crystal	symmetry	system	method	remark	result
V2TiO5	Cmcm	(001) surface, 4.9 Å film	r2SCAN+D3(BJ)-ATM	-	EA 3.42 eV
NiAgCu2	I4/mmm	(100) surface, 9.3 Å film	HSE	doubtful: it includes the strain energy of another functional's geometry	surface energy per unit area 1.33 J m⁻²
Ta4CoAl	P4/mcc	neutral Ta vacancy, 24-atom cell, from the pure elements	HSE	doubtful: it includes the strain energy of another functional's geometry	energy of formation 3.90 eV
fluorite-type PtSn2	Fm-3m	substitutional tungsten on the tin site, on 1 of 16 sublattice sites	HSE	-	electronic DOS in a window of about ±0.4 eV centered on the Fermi energy 0.339 states/eV per atom
(11-20) trigonal BaSrPt surface	P3m1	11.0 Å thick film	rev-vdW-DF2	doubtful: it includes the strain energy of another functional's geometry	surface energy per unit area 0.60 J m⁻²
tetragonal In8Sn	I4/mmm	-	r²SCAN	-	electronic DOS in a window of about ±0.2 eV centered on the Fermi energy 0.424 states/eV per atom
monoclinic MgAcGeI	C2/m	-	rev-vdW-DF2	-	volume per atom 33.4 Å³ per atom
CsNaSb	I4/mmm	-	PET-MAD-S 1.6 (machine-learned potential)	without LO-TO splitting	highest optical phonon frequency at Γ 206 cm^-1